AlP in F-43m, B on Al's site at the intrinsic stacking fault on (111), charge 0, relative to its site in the bulk by r2SCAN (VASP) (remark: not checked against measurements) → E_seg (hexagonal stacking, 0.4 Å from the fault midplane toward the cation face) 0.033 eV, site energy E_site in hexagonal (ABA) stacking at a distance of 2.8 Å from the central plane of the fault in the anion-face direction 0.053 eV, E_site at d = 3.6 Å from the fault center (cation-face side, cubic layer) -0.012 eV, site energy at 5.9 Å from the fault center toward the anion face (cubic stacking) 0.008 eV, E_site at d = 9.9 Å from the fault center (cation-face side, cubic layer) 0.000 eV
cubic Si (elemental silicon) in Fd-3m, Sb_Si at the (111) extrinsic stacking fault, q = 0, with its own carrier (heavy-doping limit), referenced to the same site in the bulk by HSE06 on r2SCAN geometries (VASP) (remark: not checked against measurements; the cell has little or no gap) → E_site at d = 1.2 Å from the fault center (cubic layer) 0.002 eV, segregation energy in a hexagonally stacked layer 2.0 Å from the fault centre -0.028 eV, segregation energy in a hexagonally stacked layer 4.3 Å from the fault centre -0.032 eV
cubic Ge (germanium) in Fd-3m, Ar interstitial at the (111) coherent twin boundary, 0 charge state, referenced to its preferred site in the bulk by HSE06 on r2SCAN geometries (VASP) (remark: not checked against measurements) → site energy at 0.0 Å from the fault center with 6 Ge neighbors -1.421 eV
Al in Fm-3m, Ir on Al's site at the coherent twin boundary on (111), relative to its site in the bulk by r2SCAN (VASP) (remark: not checked against measurements) → segregation energy in a hexagonally stacked layer 0.0 Å from the fault centre 0.002 eV, E_site at d = 2.3 Å from the fault center (cubic layer) 0.185 eV, E_site at d = 4.6 Å from the fault center (cubic layer) -0.026 eV, E_site at d = 6.9 Å from the fault center (cubic layer) 0.016 eV
Ru in P63/mmc, solute Ag on the (0001) surface, unreconstructed, with the A step (close-packed, with a square microfacet), on the vicinal (01-19) surface with terraces 10.5 Å wide on average, between A and B steps in turn, one Ag per 8.1 Å of step, relative to Ag in place of a top-layer Ru atom in the terrace's middle by PBEsol (remark: not checked against measurements) → relative energy of the solute on a step-edge Ru lattice site -0.48 eV, site energy for substitution of a top-layer Ru atom at the foot of the step 0.52 eV, site energy as a step-attached adatom (extra Ru atom referenced to the bulk) -0.50 eV, site energy as a terrace adatom (extra Ru atom referenced to the bulk) 0.18 eV
cubic InSb (indium monoantimonide) in F-43m, N substituting for Sb at an intrinsic stacking fault (ISF) on (111), net charge 0, measured from its energy on the bulk site by PBEsol on rescaled r2SCAN geometries (VASP) (remark: not checked against measurements; the reference site may not be converged) → site energy E_site in hexagonal (ABA) stacking at a distance of 0.5 Å from the central plane of the fault in the anion-face direction 0.011 eV, E_seg (hexagonal stacking, 3.3 Å from the fault midplane toward the cation face) 0.014 eV
cubic Al3Sc (scandium trialuminide) in Pm-3m, Ru substituting for Al at the (111) antiphase boundary, displacement vector 1/2[1-10], relative to its bulk site by r2SCAN (VASP) (remark: not checked against measurements) → relative energy of the site adjacent to 8 Al and 4 Sc atoms at a distance of 1.1 Å from the middle of the fault 0.073 eV, relative energy of the site adjacent to 9 Al and 3 Sc atoms at a distance of 1.1 Å from the middle of the fault -0.326 eV, relative energy of the site adjacent to 4 Sc and 8 Al atoms at a distance of 3.5 Å from the middle of the fault 0.198 eV, relative energy of the site adjacent to 4 Sc and 8 Al atoms at a distance of 10.6 Å from the middle of the fault -0.001 eV
hexagonal SiC (carborundum) in P6_3mc, S substituting for Si at the (0001) stacking fault, (4,1) in Zhdanov notation,, 4H stacking, Zhdanov numbers ordered toward the Si-polar face, net charge 0, vs. its bulk k site by r2SCAN (VASP) (remark: not checked against measurements; a lower structure may be missing) → E_site at d = 0.3 Å from the fault center (cation-face side, cubic layer) -0.130 eV, site energy at 2.2 Å from the fault center toward the anion face (cubic stacking) -0.085 eV, E_seg (hexagonal stacking, 2.8 Å from the fault midplane toward the cation face) -0.012 eV, site energy at 4.7 Å from the fault center toward the anion face (cubic stacking) -0.035 eV, E_seg (hexagonal stacking, 10.4 Å from the fault midplane toward the cation face) 0.021 eV